Computed values

## orthorhombic CaLa$_2$Ga [Cmcm, No. 63]
r²SCAN results
quadrupole coupling size (La): 31.1 MHz
highest NQR line (La): 6.61 MHz
field gradient Vzz (Ga): 5.18 ×10²¹ V/m²
field gradient's asymmetry (Ga): 0.94
quadrupole coupling size (Ga): 21.4 MHz
highest NQR line (Ga): 12.2 MHz

## trigonal La$_3$Al$_2$MoO$_9$ [P$\bar{3}$m1, No. 164]
r²SCAN+U results
quadrupole coupling size (Mo): 1.41 MHz
highest NQR line (Mo): 0.422 MHz

## monoclinic RbMgSbS$_3$ [P2$_1$/m, No. 11]
r²SCAN+rVV10 results
quadrupole coupling size (Mg): 3.33 MHz
highest NQR line (Mg): 0.915 MHz
field gradient Vzz (Sb): -23.5 ×10²¹ V/m²
field gradient's asymmetry (Sb): 0.06
quadrupole coupling size (Sb): 308 MHz
highest NQR line (Sb): 92.4 MHz

## tetragonal Zr$_2$VPd [P4/mmm, No. 123]
r²SCAN results
quadrupole coupling size (V): 4.62 MHz
highest NQR line (V): 0.989 MHz
field gradient Vzz (Pd): -9.37 ×10²¹ V/m²
field gradient's asymmetry (Pd): 0.00
quadrupole coupling size (Pd): 150 MHz
highest NQR line (Pd): 44.9 MHz

## monoclinic Na$_2$Cu(SO$_4$)$_2$·6H$_2$O [P2$_1$/c, No. 14]
r²SCAN+U results
quadrupole coupling size (Cu): 111 MHz
highest NQR line (Cu): 56.2 MHz
field gradient Vzz (S): -0.83 ×10²¹ V/m²
field gradient's asymmetry (S): 0.40
quadrupole coupling size (S): 1.39 MHz
highest NQR line (S): 0.716 MHz

## orthorhombic MgIn$_2$ [Cmcm, No. 63]
r²SCAN results
quadrupole coupling size (In): 70.5 MHz
highest NQR line (In): 11.7 MHz

## cubic Hf$_4$Cu$_2$O [Fd$\bar{3}$m, No. 227]
r²SCAN results
quadrupole coupling size (O): 0.206 MHz
highest NQR line (O): 0.062 MHz

## hexagonal ScNb$_6$Sn$_6$ [P6/mmm, No. 191]
r²SCAN results
quadrupole coupling size (Nb): 91.6 MHz
highest NQR line (Nb): 14.3 MHz

## tetragonal Sr$_2$MnCu$_3$As$_4$ [P$\bar{4}$m2, No. 115]
r²SCAN results
quadrupole coupling size (Mn): 3.34 MHz
highest NQR line (Mn): 1.00 MHz

## orthorhombic CsTmZnS$_3$ [Cmcm, No. 63]
r²SCAN+rVV10 results
quadrupole coupling size (Zn): 13.4 MHz
highest NQR line (Zn): 4.02 MHz

## tetragonal MnNiCu$_2$ [I$\bar{4}$m2, No. 119]
r²SCAN results
quadrupole coupling size (Ni): 3.16 MHz
highest NQR line (Ni): 1.58 MHz

## hexagonal TiVZn$_6$ [P$\bar{6}$m2, No. 187]
r²SCAN results
quadrupole coupling size (V): 0.600 MHz
highest NQR line (V): 0.129 MHz

## hexagonal Ca$_2$Ni$_3$Ga [P6$_3$/mmc, No. 194]
r²SCAN results
quadrupole coupling size (Ni): 13.6 MHz
highest NQR line (Ni): 6.96 MHz
field gradient Vzz (Ga): -4.51 ×10²¹ V/m²
field gradient's asymmetry (Ga): 0.00
quadrupole coupling size (Ga): 18.6 MHz
highest NQR line (Ga): 9.32 MHz

## orthorhombic MgRh$_3$B [Amm2, No. 38]
r²SCAN results
quadrupole coupling size (B): 0.285 MHz
highest NQR line (B): 0.144 MHz

## monoclinic Ba$_2$Pd$_2$Zn$_3$ [C2/m, No. 12]
r²SCAN results
quadrupole coupling size (Pd): 202 MHz
highest NQR line (Pd): 56.6 MHz

## tetragonal Ca$_2$NiIr$_4$Ge$_3$ [P$\bar{4}$m2, No. 115]
r²SCAN results
quadrupole coupling size (Ni): 4.96 MHz
highest NQR line (Ni): 2.48 MHz